Nb2RuMo in Pmmm | r²SCAN | shear sound speed (polycrystalline) 3.029 km s⁻¹ | Debye temperature from elastic constants 399.9 K
Ga3P2As in Imm2 | PBEsol | shear sound speed (polycrystalline) 3.296 km s⁻¹ | Debye temperature from elastic constants 395.1 K